Computed values

antipolar o-HfO2 (Pbca), epitaxially strained to the (011) plane of the polar phase at -1% biaxial strain, in its own lowest-energy orientation by r2SCAN+rVV10 → effective coordination number of hafnium 6.9, mean bond length around Hf 2.128 Å, effective coordination number of oxygen 3.5, mean bond length around O 2.126 Å
polar orthorhombic (Pca21) Hf0.5Zr0.5O2, (111)-oriented film at -2% biaxial strain, single Hf16Zr16O64 special quasirandom structure by r2SCAN+rVV10 → effective coordination number of hafnium 6.8, mean bond length around Hf 2.118 Å, effective coordination number of zirconium 6.8, mean bond length around Zr 2.131 Å, effective coordination number of oxygen 3.4, mean bond length around O 2.123 Å